At the DFT (LDA) level, Ca3PCl3 (Pm-3m) shows a bulk modulus B of 50 GPa.
According to DFT-PBEsol, Mn2VCo6Ge3 (No. 71) has a bulk modulus B of 222 GPa.
According to PET-OMat-S (machine-learned potential), La3PSe2 (No. 71) has a bulk modulus B of 67 GPa.
According to DFT-r2SCAN, SrLaAgTe3 (P21/m) has a bulk modulus B of 36 GPa.
At the DFT-r2SCAN level, ScPd6Ge2 (No. 189) shows a bulk modulus B of 149 GPa.
According to SevenNet-0 (machine-learned potential), ZnN6 (No. 5) has a bulk modulus B of 19 GPa.
According to PET-OMat-S (machine-learned potential), HfCoAl (No. 189) has a bulk modulus B of 146 GPa.
At the PET-OMAD-S (machine-learned potential) level, HfTe4 (No. 124) shows a bulk modulus B of 33 GPa.
According to DFT-PBEsol, Y4RuCu3 (No. 123) has a bulk modulus B of 86 GPa.
At the PET-OMat-S (machine-learned potential) level, Pd3PtZn2 (No. 123) shows a bulk modulus B of 160 GPa.
At the DFT-HSE06 level, Ta4Re2MoIr (No. 47) shows a bulk modulus B of 292 GPa.
According to DFT-PBEsol, Sr4Te3 (R-3m) has a bulk modulus B of 27 GPa.